Computed values

formula & space group & case & functional & remark & result \\
\hline
sulfur diffusion from below toward the Pd(111) surface & - & sulfur at 1.7 atoms per nm², moving from its lowest energy minimum at depths of 2.15 to 4.3 Å to its lowest at depths up to 2.15 Å & r²SCAN+rVV10 on rescaled rev-vdW-DF2 geometries & not checked against measurements; the saddle leads to a state with a displaced host atom & overall activation energy (no ZPE) 0.78 eV \\
initially bare Si(100), with buckled dimers (p(2×2)), then modified (added HCl: 6.8 per nm²) & - & recoil ejection of Cl from the surface, kick along the outward normal to the Cl atom, which has 1 Cl-Si bond to the surface and is outermost, 1.18 nm² cell at 0 K, one trajectory after a recoil of 4.811 eV, the departing fragment being the kicked atoms with any ligands that hung on them, less any that have broken away & r²SCAN molecular dynamics & - & kinetic energy of the leaving fragment in the normal direction, t = 10.19 fs 4.25 eV; kinetic energy of the leaving fragment in the normal direction, t = 22.07 fs 3.05 eV; kinetic energy of the leaving fragment in the normal direction, t = 35.23 fs 1.83 eV; kinetic energy of the leaving fragment in the normal direction, t = 57.23 fs 0.43 eV; kinetic energy of the leaving fragment in the normal direction, t = 116.63 fs 0.13 eV; kinetic energy of the leaving fragment in the normal direction, t = 233.23 fs 0.07 eV \\
a shorted capacitor of polar (Pca21) Hf0.5Zr0.5O2 (001) between Ti-ended TiN(111) electrodes & - & 8 cation planes thick, ordered alloy, rock-salt TiN strained to fit the film, abrupt single-domain model, polarization counted from cubic fluorite, polarized from bottom to top, with one O vacancy between cation planes 2 and 3 from the bottom, on a site that is fourfold in the bulk, one per 79 Å², neutral cell, planes counted from the interface that the polarization points away from & r²SCAN+rVV10 & not checked against measurements; the film became distorted at an interface & g(EF) for cation layer 1 0.24 per eV per cation; g(EF) for cation layer 2 0.015 per eV per cation; g(EF) for cation layer 3 0.0027 per eV per cation; g(EF) for cation layer 4 0.00041 per eV per cation; g(EF) for cation layer 5 0.0013 per eV per cation; g(EF) for cation layer 6 0.016 per eV per cation \\
a bilayer of GaSe-type Ga2SSe (S-Ga-Ga-Se from the bottom) on H-MoTe2 with its upper layer shifted 7/12 of the cell's long diagonal from AbA AbbA stacking & - & sites lettered from the bottom, anions in capitals, strained to a common lattice, AbA BccB is at 1/3 & r²SCAN+rVV10 & not checked against measurements & energy relative to AbA BccB stacking 16.32 meV per unit cell; vertical distance between the nearest atomic planes of adjacent layers 3.484 Å; electrostatic potential jump from the vacuum below to the vacuum above 266.6 mV \\
*SiF2I → *SiF2 + *I on the Co/Si-terminated CoSi2(110) facet & - & - & r²SCAN+rVV10//rev-vdW-DF2 & not checked against measurements & reaction energy with each species adsorbed separately -0.07 eV \\
W & Pm-3n & Br diffusing interstitially & r²SCAN + harmonic transition-state theory & not checked against measurements; the small cell strains the saddle, raising its energy; most of the impurity would be trapped at vacancies, so a measured diffusivity would be lower & log10 of the diffusion coefficient in m²/s at 100 °C -16.5; log10 of the diffusion coefficient in m²/s at 400 °C -11.9; log10 of the diffusion coefficient in m²/s at 800 °C -9.8; activation energy for diffusion from the Arrhenius slope at 400 °C 0.77 eV; common logarithm of the diffusion frequency factor D₀ in m²/s at 400 °C -6.2 \\
beta-SiC & - & Sc_Si, 3C polytype, charge 0, spin 1/2, about C3v symmetry, nucleus: Si with 4 C at 1.88 Å, 4.53 Å from the atom with the most spin, mean of 3 alike & PBEsol on HSE06 geometries & the isotropic part lacks core polarization & Si-29 contact hyperfine constant -2.13 MHz; A_dip(²⁹Si) (A∥ = A_iso + 2A_dip) -1.51 MHz \\
fluorinated (0001)-oriented alpha-phase Al2O3, fluorine areal density 10.2×10¹⁴ cm⁻² & - & ligand transfer F* + SiBr4 → Br* + SiFBr3, which hands Br to a top Al atom (originally bonded to 2 O and 2 F), in-plane supercell area: 1.37 nm2 & r²SCAN+rVV10 & the starting site has a lower form & qTS(Al) of the reacting atom (Bader) 2.58 e; qTS(F) of the reacting atom (Bader) -0.93 e; qTS(Si) of the reacting atom (Bader) 2.71 e; qTS(Br) of the reacting atom (Bader) -0.66 e \\